Formula & Case & Method & Remark & Thermochemical threshold at 0 K [eV] \\
\hline
gas-phase ion-pair dissociation e⁻ + IrHCl → IrCl⁺ + H⁻ + e⁻ & - & CCSD(T)//ωB97X-D3(BJ) & not checked against measurements & 11.23 \\
gas-phase dissociative ionization e⁻ + GeH3(SMe) → GeH2(SMe)⁺ + H + 2 e⁻ & - & r²SCAN-D4//ωB97X-D3(BJ) & not checked against measurements & 10.38 \\
the gas-phase dissociative electron attachment e⁻ + AsMe2Ph → AsMe2 + Ph⁻ & - & r²SCAN-D4//ωB97X-D3(BJ) & not checked against measurements & 2.10 \\
F atom elimination from GeF₂ upon gas-phase electron capture to leave the GeF⁻ anion & - & ωB97M-V//ωB97X-D3(BJ) & not checked against measurements & 4.73 \\
gas-phase ionizing electron–CF₃CF₂CH₃ collision yielding H + CF₃CF₂CH₂⁺ + 2e with the ion in a rearranged structure & parent molecule: 1,1,1,2,2-pentafluoropropane & PBE0-D3(BJ)//ωB97X-D3(BJ) & - & 12.40 \\
the gas-phase ion-pair formation e⁻ + CoOI → CoO⁺ + I⁻ + e⁻ & - & r²SCAN-D4//ωB97X-D3(BJ) & not checked against measurements & 8.68 \\
the gas-phase ion-pair formation e⁻ + MoCl5(AsH3) → MoCl4(AsH3)⁺ + Cl⁻ + e⁻ & - & r²SCAN-D4//ωB97X-D3(BJ) & not checked against measurements & 6.62 \\
dissociative electron capture by AsN yielding As⁻ + N in the gas phase & parent molecule: arsenic mononitride & ωB97M-V//ωB97X-D3(BJ) & not checked against measurements & 3.86 \\
gas-phase ion-pair formation e⁻ + Sn(iPr)(NMe2) → Sn(NMe2)⁺ + iPr⁻ + e⁻ & - & ωB97M-V//ωB97X-D3(BJ) & not checked against measurements & 8.68 \\
the gas-phase dissociative electron attachment e⁻ + TeBr4 → TeBr3⁻ + Br & - & CCSD(T)//ωB97X-D3(BJ) & not checked against measurements & -2.04 \\
gas-phase EI fragmentation pathway Ta(O)H₂ + e⁻ → Ta(O)H + H⁺ + 2e⁻ & - & B2GP-PLYP-D3(BJ)//ωB97X-D3(BJ) & not checked against measurements; a ground state's spin is unsure & 16.82 \\
electron-impact cracking of ClCO gas to CCl⁺ + O + 2e⁻ & - & ωB97M-V//ωB97X-D3(BJ) & not checked against measurements & 16.03 \\
dissociative electron attachment to gas-phase Sb(SiH₃)₃ producing Sb(SiH₃)₂⁻ and SiH₃ & - & r²SCAN-D4//ωB97X-D3(BJ) & not checked against measurements & 0.35 \\
gas-phase dissociative electron attachment e⁻ + iPrCpH → C5H5⁻ (SMILES [C]1=CC=CC1) + iPr & parent molecule: 1-isopropylcyclopentadiene & r²SCAN-D4//ωB97X-D3(BJ) & not checked against measurements & 2.99 \\
gas-phase dissociative ionization e⁻ + EtPO3H2 → CH2P(O)(OH)2⁺ (rearranged) + CH3 + 2 e⁻ & parent molecule: ethylphosphonic acid & B2GP-PLYP-D3(BJ)//ωB97X-D3(BJ) & not checked against measurements & 12.01 \\
gas-phase ion-pair formation e⁻ + LuMe → Lu⁺ + CH3⁻ + e⁻ & - & ωB97M-V//ωB97X-D3(BJ) & not checked against measurements & 8.41 \\
SiH₃⁻ formation from SnH₃(SiH₃) by gas-phase DEA with loss of neutral SnH₃ & - & CCSD(T)//ωB97X-D3(BJ) & not checked against measurements & 1.46 \\
gas-phase dissociative electron attachment e⁻ + SnMe2(OMe) → SnMe2⁻ + OCH3 & - & B2GP-PLYP-D3(BJ)//ωB97X-D3(BJ) & not checked against measurements & 1.53 \\
gas-phase dissociative ionization e⁻ + MoCl3(OiPr) → MoCl2(OiPr) + Cl⁺ + 2 e⁻ & - & r²SCAN-D4//ωB97X-D3(BJ) & not checked against measurements & 16.66 \\
the gas-phase dissociative electron attachment e⁻ + ZrClBr2 → ZrBr2 + Cl⁻ & - & CCSD(T)//ωB97X-D3(BJ) & not checked against measurements & 1.73 \\
H atom elimination from CH₃Br upon gas-phase electron capture to leave the CH₂Br⁻ anion & - & ωB97M-V//ωB97X-D3(BJ) & not checked against measurements & 3.36 \\
gas-phase ion-pair formation e⁻ + NMe3 → CH2NMe2⁺ + H⁻ + e⁻ & parent molecule: trimethylamine & ωB97M-V//ωB97X-D3(BJ) & not checked against measurements & 8.61 \\
electron-impact cracking of BF₂I gas to BFI⁺ + F + 2e⁻ & - & PBE0-D3(BJ)//ωB97X-D3(BJ) & not checked against measurements & 14.44 \\
gas-phase dissociative ionization e⁻ + AlCl(NEt2) → AlCl⁺ + NEt2 + 2 e⁻ & - & PBE0-D3(BJ)//ωB97X-D3(BJ) & not checked against measurements & 11.02 \\